amorphous oxide with a metal composition of In:Ga:Zn = 2:1:1, O atom (bonded to 3 In; to 3 In and 1 Zn without the defect; 3.44 Å from the defect) at an O vacancy (charge +2; the missing O was bonded to 2 In and 1 Ga; nearest metals In at 2.2 Å, Ga at 2.9 Å, Zn at 3.2 Å, In at 3.4 Å and Ga at 3.8 Å); r²SCAN (remark: such values missed their lab check; a learned potential made the glass); C_Q(¹⁷O) 6.18 MHz; quadrupolar asymmetry parameter η_Q 0.41
a-InGaZnO4 at a low density of 5.24 g/cm³, O atom (bonded to 2 Ga and 1 Zn at 1.86 to 2.04 Å), melt-quench model no. 4, without defects; r²SCAN (remark: such values missed their lab check; a learned potential made the glass); C_Q(¹⁷O) 6.23 MHz; quadrupolar asymmetry parameter η_Q 0.31
amorphous In-Ga-Zn oxide (In:Ga:Zn = 1:1:2), O atom (bonded to 3 In and 1 Zn; 3.18 Å from the defect) at interstitial H (charge +1; as a hydroxyl; nearest metals Ga at 2.4 Å, Zn at 2.6 Å, Zn at 2.8 Å, Ga at 2.8 Å and In at 3.0 Å); HSE06 on r2SCAN geometries (remark: such values missed their lab check; a learned potential made the glass); C_Q(¹⁷O) 2.88 MHz
amorphous oxide with a metal composition of In:Ga:Zn = 10:1:1, O atom (of a hydroxyl; neighbours Zn at 1.97 Å (which has 4 O), In at 2.28 Å (6 O), In at 2.45 Å (6 O); H at 0.992 Å; 0.99 Å from the defect) at interstitial H (charge -1; as a hydroxyl; nearest metals In at 2.6 Å, Zn at 2.6 Å, In at 2.7 Å, In at 2.8 Å and Zn at 2.9 Å); LAK on r2SCAN geometries (remark: such values missed their lab check; a learned potential made the glass; it may ionize in a larger cell; metals trap two of the electrons, and in HSE06 such forms are almost never as stable as charge +1); C_Q(¹⁷O) -5.06 MHz; quadrupolar asymmetry parameter η_Q 0.38
amorphous In-Zn oxide (In:Zn = 1:3), O atom (bonded to 2 In and 2 Zn at 1.95 to 2.20 Å), defect-free, quenched sample 1; r2SCAN with semicore states (remark: such values missed their lab check; a learned potential made the glass); C_Q(¹⁷O) 2.84 MHz
amorphous gallium-zinc oxide (1:2 Ga:Zn), O atom (bonded to 1 Ga and 2 Zn; 3.70 Å from the defect) at an O vacancy (charge +2; the missing O was bonded to 4 Zn; nearest metals Zn at 2.1 Å, Zn at 2.4 Å, Zn at 2.5 Å, Zn at 2.9 Å and Ga at 3.0 Å); r²SCAN (remark: such values missed their lab check; a learned potential made the glass; includes a lasting rearrangement of the glass); C_Q(¹⁷O) 6.27 MHz; quadrupolar asymmetry parameter η_Q 0.54
amorphous indium-gallium oxide (3:1 In:Ga), O atom (bonded to 3 In and 1 Ga at 1.87 to 2.32 Å), melt-quench model no. 4, without defects; r2SCAN with semicore states (remark: such values missed their lab check; a learned potential made the glass); C_Q(¹⁷O) 2.12 MHz
amorphous In-Ga-Zn oxide (In:Ga:Zn = 1:3:2), O atom (bonded to 1 In and 2 Ga; 3.37 Å from the defect) at an O vacancy holding one H (charge -1; as H on metal; the missing O was bonded to 2 In and 1 Ga; nearest metals Ga at 1.8 Å, In at 1.8 Å, In at 2.0 Å, Ga at 3.2 Å and Ga at 3.2 Å); HSE06 on r2SCAN geometries (remark: such values missed their lab check; a learned potential made the glass; it may ionize in a larger cell; metals trap two of the electrons, and in HSE06 such forms are almost never as stable as charge +1); C_Q(¹⁷O) 4.58 MHz
amorphous oxide with a metal composition of In:Ga:Zn = 5:1:6, O atom (bonded to 4 Zn at 1.95 to 2.03 Å), melt-quench model no. 1, without defects; LAK on r2SCAN geometries (remark: such values missed their lab check; a learned potential made the glass); C_Q(¹⁷O) -3.70 MHz
amorphous gallium-zinc oxide (1:5 Ga:Zn), O atom (bonded to 4 Zn; 3.70 Å from the defect) (the higher in coupling of 2 such) at interstitial H (charge -1; as a hydroxyl; nearest metals Zn at 2.3 Å, Zn at 2.4 Å, Ga at 2.5 Å, Zn at 2.5 Å and Zn at 2.6 Å); LAK on r2SCAN geometries (remark: such values missed their lab check; a learned potential made the glass; it may ionize in a larger cell; metals trap two of the electrons, and in HSE06 such forms are almost never as stable as charge +1; includes a lasting rearrangement of the glass; the sign means little, as η is near 1); C_Q(¹⁷O) -1.15 MHz
amorphous gallium-zinc oxide (5:1 Ga:Zn), O atom (bonded to 3 Ga at 1.87 to 1.89 Å), melt-quench model no. 1, without defects; LAK on r2SCAN geometries (remark: such values missed their lab check; a learned potential made the glass); C_Q(¹⁷O) 6.00 MHz
glassy In2O3, O atom (bonded to 3 In at 2.02 to 2.05 Å), melt-quench model no. 2, without defects; r²SCAN (remark: such values missed their lab check; a learned potential made the glass); C_Q(¹⁷O) 5.52 MHz; quadrupolar asymmetry parameter η_Q 0.31
amorphous oxide with a metal composition of In:Ga:Zn = 4:1:1, O atom (neighbours Ga at 1.86 Å (which has 4 O), Ga at 1.90 Å (4 O), In at 2.19 Å (5 O); 2.61 Å from the defect) at interstitial H (charge -1; as H on metal; nearest metals Zn at 1.7 Å, Ga at 1.7 Å, Zn at 2.3 Å, Zn at 2.7 Å and Ga at 3.1 Å); HSE06 on r2SCAN geometries (remark: such values missed their lab check; a learned potential made the glass; usually not the lowest form at this charge); C_Q(¹⁷O) 6.01 MHz; quadrupolar asymmetry parameter η_Q 0.14
amorphous In-Zn oxide (In:Zn = 1:1), O atom (bonded to 4 In at 2.14 to 2.60 Å), defect-free, quenched sample 1; r²SCAN (remark: such values missed their lab check; a learned potential made the glass); C_Q(¹⁷O) -2.59 MHz; quadrupolar asymmetry parameter η_Q 0.75
amorphous oxide with a metal composition of In:Ga:Zn = 2:2:1, O atom (bonded to 3 In and 1 Zn at 1.94 to 2.29 Å), melt-quench model no. 1, without defects; LAK on r2SCAN geometries (remark: such values missed their lab check; a learned potential made the glass); C_Q(¹⁷O) -2.41 MHz
amorphous In-Ga oxide (In:Ga = 1:1), O atom (bonded to 2 In and 1 Ga at 1.95 to 2.16 Å), defect-free, quenched sample 4; LAK on r2SCAN geometries (remark: such values missed their lab check; a learned potential made the glass); C_Q(¹⁷O) 4.51 MHz